Formula & Symmetry & Case & Method & Remark & Result \\
\hline
Ba2FeTaO6 & P4/mmm & +0.8% biaxial strain in the (001) plane & LDA & not the ground state & average DOS within approximately ±0.2 eV of the Fermi level 0.259 states/eV per atom; spin polarization around the Fermi energy -48.44 %; maximum local spin moment 3.295 μB \\
CsCl-type InPd & - & (111)-plane biaxial strain: -1.5% & GW (G0W0 from PBE) & - & average DOS within approximately ±0.2 eV of the Fermi level 0.344 states/eV per atom; average v$_F$ 10.51 10⁵ m/s \\
AgFeGa$_2$Pt$_4$ & P4/mmm, No. 123 & - & LDA & not the ground state & average DOS within approximately ±0.2 eV of the Fermi level 0.789 states/eV per atom; spin polarization around the Fermi energy -67.74 %; maximum local spin moment 2.791 μB; MAE per atom (> 0 for easy axis) -0.455 meV atom⁻¹; magnetocrystalline anisotropy energy density (positive for an easy axis) -5.003 MJ/m³; orbital magnetic moment μ$_L$ of the most magnetic species 0.121 μB \\
MoS$_6$SnTa & P3m1, No. 156 & under an applied pressure of 1.5 GPa & r2SCAN & - & average DOS within approximately ±0.2 eV of the Fermi level 0.325 states/eV per atom \\
PtReS$_3$Se & P3m1, No. 156 & with the lattice vectors of TaPtS$_3$Se & LDA & - & average DOS within approximately ±0.2 eV of the Fermi level 0.721 states/eV per atom; spin polarization around the Fermi energy 29.30 %; maximum local spin moment 0.535 μB \\
Pd5AuC2 & C2 & on the lattice of NiPd5C2 & HSE06 & - & average DOS within approximately ±0.2 eV of the Fermi level 0.241 states/eV per atom \\
Ti2MoGe2Si4 & C222 & - & SCAN & - & average DOS within approximately ±0.2 eV of the Fermi level 0.288 states/eV per atom \\
AuHg$_4$ & I4/mmm, No. 139 & - & HSE12s & - & average DOS within approximately ±0.2 eV of the Fermi level 0.350 states/eV per atom \\
C$_3$Cr$_2$NTi$_2$ & R-3m, No. 166 & - & HSE06 & - & average DOS within approximately ±0.2 eV of the Fermi level 0.279 states/eV per atom \\
Sc2SiSe & R-3m & on the lattice of Sc2SiS & r2SCAN & - & average DOS within approximately ±0.2 eV of the Fermi level 0.207 states/eV per atom; average v$_F$ 5.633 10⁵ m/s \\
GaMnRh$_2$ & Fm-3m, No. 225 & - & AM05 & - & average DOS within approximately ±0.2 eV of the Fermi level 0.687 states/eV per atom; average v$_F$ 2.195 10⁵ m/s; spin polarization around the Fermi energy 83.85 %; maximum local spin moment 3.409 μB \\
Ag$_2$BaBi$_4$ & Cmmm, No. 65 & - & r2SCAN+D3(BJ) & doubtful & average DOS within approximately ±0.2 eV of the Fermi level 0.406 states/eV per atom \\
N$_3$VZr$_2$ & Immm, No. 71 & under uniaxial strain of +1% in the [100] direction, other dimensions fixed & r2SCAN & - & average DOS within approximately ±0.2 eV of the Fermi level 0.346 states/eV per atom; spin polarization around the Fermi energy 31.16 %; maximum local spin moment 1.991 μB \\
Au$_6$BBi$_2$ & Fm-3m, No. 225 & with the lattice vectors of Pd$_6$BBi$_2$ & r2SCAN & - & average DOS within approximately ±0.2 eV of the Fermi level 0.329 states/eV per atom \\
AgAl$_3$Ba$_2$In$_4$ & P-4m2, No. 115 & - & BEEF-vdW & doubtful & average DOS within approximately ±0.2 eV of the Fermi level 0.368 states/eV per atom \\
In$_2$SnZr$_5$ & I4/mmm, No. 139 & with the lattice vectors of Ti$_5$In$_2$Sn & optB88-vdW & - & average DOS within approximately ±0.2 eV of the Fermi level 0.764 states/eV per atom \\
Ag2NiSn & P3m1 & - & PBEsol & - & average DOS within approximately ±0.2 eV of the Fermi level 0.388 states/eV per atom \\
CoHf$_2$Sn$_2$Zr$_4$ & Amm2, No. 38 & - & r2SCAN & - & average DOS within approximately ±0.2 eV of the Fermi level 0.857 states/eV per atom; shear modulus (VRH average) 61.92 GPa; E$_{Hill}$ 158.5 GPa; VRH Poisson's ratio 0.280; longitudinal wave velocity of the polycrystalline aggregate 4.769 km s⁻¹; transverse elastic wave velocity in the polycrystal 2.638 km s⁻¹ \\
Ba$_2$IrPtS$_6$ & Fm-3m, No. 225 & - & BLYP & doubtful & average DOS within approximately ±0.2 eV of the Fermi level 1.514 states/eV per atom \\
Cu$_6$Si & P4/mmm, No. 123 & - & LDA & - & average DOS within approximately ±0.2 eV of the Fermi level 0.284 states/eV per atom \\
In$_2$Pt$_5$Sc & I4/mmm, No. 139 & - & LDA & - & average DOS within approximately ±0.2 eV of the Fermi level 0.278 states/eV per atom \\
CrH$_6$InSn & P-6m2, No. 187 & - & rVV10 & - & average DOS within approximately ±0.2 eV of the Fermi level 0.114 states/eV per atom; spin polarization around the Fermi energy -88.65 %; maximum local spin moment 0.739 μB \\
Hf3SSeTe4 & P3m1 & -0.8% biaxial strain in the (0001) plane & r2SCAN+D3(BJ) & - & average DOS within approximately ±0.2 eV of the Fermi level 0.162 states/eV per atom; energy relative to the unstrained structure 1.507 meV atom⁻¹; average of the two in-plane principal stresses (tension taken as positive) -0.869 GPa \\
BGa$_2$InSb$_4$ & R3m, No. 160 & - & PBEsol & - & average DOS within approximately ±0.2 eV of the Fermi level 0.083 states/eV per atom \\